We ran r²SCAN+rVV10 on a Si dangling bond back-bonded to three O atoms near the SiO$_2$/Si(110) interface (4.3 Å into the amorphous SiO2 from interface 2, total charge 0, reaction: Si• + HF → Si-F + H) (remark: one path at one site in one model; the released atom ends up bonded, not free; may include a change elsewhere in the stack; not checked against measurements) and found that its E$_{TS}$ − E(DB⁰) − E(HF, gas) is 0.16 eV and its energy of the separated products relative to the separated reactants is -1.10 eV. We ran r²SCAN on the As–vacancy pair in silicon (most stable geometry for each charge state) (remark: the spin is unsure) and found that its charge-state -1 relaxation volume, Fermi level pinned to the valence band edge is -20.8 Å^3, its relaxation volume for q = -1, E$_F$ at the CBM is -18.0 Å^3, its lowest (most negative or least positive) strain derivative of the formation energy among defect orientations, (001) biaxial tension, charge state -1, Fermi level at the valence band maximum is 69 meV/%, its biaxial strain coefficient of the defect formation energy ((001) plane, tensile positive), highest value over all orientations, charge state -1, Fermi energy at the valence-band edge is 205 meV/%, its strain derivative of the defect formation energy for uniaxial stress along [110] (tensile strain positive), charge state -1, E$_F$ at the VBM, minimum over defect orientations is 8 meV/% and its max. dE_f/dε over orientations (uniaxial stress ∥ [110], tensile ε > 0, q = -1, E$_F$ = E$_{VBM}$) is 184 meV/%. We ran transition-state theory on rev-vdW-DF2//r²SCAN+rVV10 on MoO2Cl2 adsorbed on a full inhibitor layer of butylphosphonic acid (bound by BuPO3H2 + OH* → PC4H10O3* + H2O; 4.5 per nm²) on hydroxylated monoclinic ZrO2(-111), with 4.5 bridging OH per nm² (1.33 nm² cell, gas at 10 Pa) (remark: not checked against measurements; the reference layer relaxed to a lower form; with estimated vibrations) and found that its log10 θ$_{mol}$,eq (fractional, non-reactive) at 400 °C is -10.1. We ran rev-vdW-DF2 on CH$_3$CH(CH$_3$)O on N/Ti-terminated TiN(100) and found that its closest O(ads)–Ti(surf) contact is 1.86 Å, its C–C bond length in the adsorbate is 1.53 Å and its length of the C–O bond in the adsorbed state is 1.40 Å. When the C54 TiSi2(001) / 3 atomic planes of N-terminated rock-salt TiN(111) / bcc Mo(110) junction (stack read upward, surface cells matched 7:18:20, imposed strain up to 3.1%, close-packed-row misorientation 15° at the first interface and 0° at the second, lattice constants increasing from a to c) is calculated with r²SCAN (remark: an idealized interface), the interlayer distance from the TiN to the overlying Mo is 1.24 Å, the minimum N-Mo distance at the interface between the TiN and the upper Mo is 2.04 Å and the minimum Ti-Mo distance at the interface between the TiN and the upper Mo is 2.86 Å. When the reaction Si-N + H2S → Si-SH + H-N of one molecule with one Si-N bond in Si$_3$N$_4$ in non-crystalline form (at a typical 1.74 Å bond making Si–N–Si angles of 109° and 130°, target Si bonded to 4 N, leaving N to 3 Si) is calculated with r²SCAN+rVV10 (remark: not checked against measurements; a learned potential made the glass; other bonds change too), the pre-reactive complex energy relative to the separated reactants (free molecule and empty glass) is 3.63 eV. We ran ωB97M-V//ωB97X-D3(BJ) on the gas-phase dissociation HfCp(NH2)3⁺ → Hf(NH2)3⁺ + Cp (remark: not checked against measurements) and found that its fragmentation energy at 0 K is 2.25 eV. When WCl$_5$ on Si-terminated tetragonal WSi$_2$(112) at an initial Si adatom coverage of 14.5 × 10¹⁴ cm⁻² (A = 1.24 nm²) is calculated with rev-vdW-DF2 (remark: this method missed its lab check on clean surfaces; the search may have missed a lower arrangement of the layer), the chemisorption or physisorption energy (negative if bound) is -2.85 eV and the shift in adsorption energy vs. the clean surface (positive if weaker) is 0.05 eV. We ran optB88-vdW//rev-vdW-DF2 on H atom transfer from adsorbed CH$_3$CCH to the Si-terminated Mo$_3$Si(110) surface, leaving CH$_3$CC* (remark: not checked against measurements) and found that its reaction energy with each species adsorbed separately is 0.68 eV. When polar orthorhombic HfO$_2$ (space group 29) with cation-site Be at 9.38% and compensating O vacancies on 4.69% of the O sublattice (zero stress, single Hf$_{29}$Be$_3$O$_{61}$ SQS, single domain, axis 1 ∥ long axis, axis 3 ∥ P (fluorite reference)) is calculated with LDA (remark: not checked against measurements; the polar phase is strongly distorted; a more distorted form of the stress-free polar phase is lower), the elastic stiffness constant C$_{11}$ is 352 GPa, the elastic stiffness constant C$_{22}$ is 380 GPa, the elastic stiffness constant C$_{33}$ is 378 GPa, the elastic stiffness constant C$_{23}$ is 128 GPa, the elastic stiffness constant C$_{13}$ is 126 GPa and the elastic stiffness constant C$_{12}$ is 135 GPa. When the band of the bend of SiH bonded to two Cl and Si (the lower in wavenumber of 2 such; one mode per cell) at the reacting site after the step SiH2Cl2(g) → SiHCl2* + H* (at the two atoms of one dimer (bare Si and bare Si)) on clean Si0.5Ge0.5(001)-2×1 (simulation cell of 2.5 nm²) is calculated with r²SCAN+rVV10 (remark: the product may have lower forms), the harmonic frequency ω is 743 cm⁻¹ and the harmonic frequency with H replaced by D is 579 cm⁻¹. When a surface Al atom (bonded to 6 Ni and 4 Al, and to C of the adsorbate; level with the adsorbate-free surface's top heavy atom) beside reacted InMe3 (split into C2H6In (on Al and Ni) and CH3 (on Al and Ni)) on NiAl(110) (clean surface) (adsorption density 1.08 nm⁻²) is calculated with r²SCAN ΔSCF on r²SCAN+rVV10 geometries (remark: its lab check passed, but had no case like this; its calibration, in a metal, may not carry over; other products may be lower), the Fermi-referenced Al 2p3/2 XPS binding energy calibrated to a single measured peak is 72.67 eV. When Mo_2 cluster on the clean AlN(10$\bar{1}$0) surface (most stable of the structures adsorbed flat) is calculated with r²SCAN+rVV10, the r$_{min}$(Mo-Mo) within the cluster is 2.16 Å, the shortest adsorbate–N(surface) distance is 2.05 Å, the sum of the Bader charges of the cluster atoms is -0.02 e, the cluster net spin magnetic moment from Hirshfeld analysis is 0.0 μB and the adhesion energy of the cluster to the support, without cluster relaxation energy (positive = attractive) is 4.23 eV. When the gas-phase dissociation GeMe2I → GeMeI + CH3 is calculated with CCSD(T)//ωB97X-D3(BJ) (remark: not checked against measurements), the bond dissociation energy (BDE) at 0 K is 1.74 eV. When one Sn atom on free-standing pristine graphene is calculated with rev-vdW-DF2 on r²SCAN+rVV10 geometries (remark: not checked against measurements), the through-plane migration barrier across the sheet from the landing site is 10.52 eV. We ran r²SCAN on HSE06 geometries on the W interstitial in alpha-aluminium oxide (R$\bar{3}$c, no. 167) (charge +1, spin 1/2, about Ci symmetry, nucleus: O with 4 Al at 1.86 to 2.22 Å and 1 W at 2.13 Å, 2.13 Å from the atom with the most spin, mean of 2 alike) and found that its quadrupolar coupling constant χ of oxygen-17 is -1.37 MHz and its spin-up minus spin-down electron count in the atom's Voronoi cell is 0.051 electrons. We ran r²SCAN-D4//ωB97X-D3(BJ) on the gas-phase dissociation TaCl3I → TaCl2I + Cl (remark: not checked against measurements; a ground state's spin is unsure) and found that its bond dissociation energy (BDE) at 0 K is 4.53 eV. When a Zn atom (neighbours O at 1.92, 1.94 and 2.03 Å; H at 1.59 Å; nearest metal Zn at 2.82 Å; 1.59 Å from the defect) at interstitial H (charge -1; as H on metal; nearest metals Zn at 1.6 Å, In at 1.8 Å, Zn at 3.0 Å, Ga at 3.2 Å and In at 3.3 Å) in InGaZnO$_4$ quenched into the amorphous state at 270 K ps⁻¹ is calculated with LAK on r²SCAN geometries (remark: such values missed their lab check; a learned potential made the glass; usually not the lowest form at this charge; includes a lasting rearrangement of the glass), the ⁶⁷Zn NMR quadrupolar coupling parameter C_Q is 15.6 MHz and the electric field gradient asymmetry parameter is 0.82. We ran RPBE on rescaled r²SCAN geometries on a freestanding 1.78-nm-thick (111)-oriented thin film of cubic iridium (Fm$\bar{3}$m, no. 225) (thickness: 8 atomic layers, adsorbate: H (ordered, top side only), coverage: 7.8 atoms/nm²) (remark: this method missed its lab check on elements' work functions) and found that its average work function of the top and bottom surfaces is 5.35 eV. When the reaction HCOOH → CHO2* + H* (by C-H scission) on clean (110) surface of molybdenum (supercell area of 1.12 nm²) is calculated with rev-vdW-DF2//r²SCAN+rVV10 (remark: not checked against measurements), the reaction energy from the separated reactants to the adsorbed products is -2.09 eV. When an O atom (bonded to 3 In; 2.51 Å from the defect) at an O vacancy (charge +2; the missing O was bonded to 4 In; nearest metals In at 2.3 Å, In at 2.3 Å, In at 2.6 Å, In at 2.6 Å and In at 3.3 Å) in amorphous indium gallium zinc oxide with an atomic ratio of In:Ga:Zn = 4:2:3 is calculated with r²SCAN (remark: not checked against measurements; a learned potential made the glass; without the cell's charged background, about 0.2 eV higher per unit of positive charge; with the core hole its sign may differ), the initial-state oxygen 1s core-electron binding energy minus its mean value in the film without defects is -0.17 eV and the initial-state O 1s core-level binding energy shift relative to the same atom in the defect-free structure is 0.49 eV. When cubic ruthenium aluminide (Pm$\bar{3}$m, no. 221) (pure shear stress on the (112) plane in the [11$\bar{1}$] direction) is calculated with r²SCAN (remark: run without spin, though a magnetic state lies lower at the highest stress), the d(Ru–Al) of the most stretched bond at shear strain γ = 17.5% is 2.786 Å. We ran B2GP-PLYP-D3(BJ)//ωB97X-D3(BJ) on the reaction TaF$_4$(OH)(g) + e⁻ → TaF$_3$(OH)⁻(g) + F(g) (remark: not checked against measurements) and found that its minimum energy thermochemically required for the reaction at 0 K is 4.52 eV. When Zn_Al near the a-Al$_2$O$_3$/a-InGaZn$_4$O$_7$ interface (5.2 Å deep in the a-Al$_2$O$_3$ layer measured from interface 1, bonded to 4 O) is calculated with TASK (remark: one site in one model; one charge is only metastable; the glass itself may hold the carrier; the same calculation in HSE06 missed its lab check), the E(+1/0) − E$_V$, with E$_V$ of amorphous InGaZn$_4$O$_7$ is -0.18 eV, the E(+1/-1) − E$_V$, with E$_V$ of amorphous InGaZn$_4$O$_7$ is -0.13 eV and the E(0/-1) − E$_V$, with E$_V$ of amorphous InGaZn$_4$O$_7$ is -0.09 eV.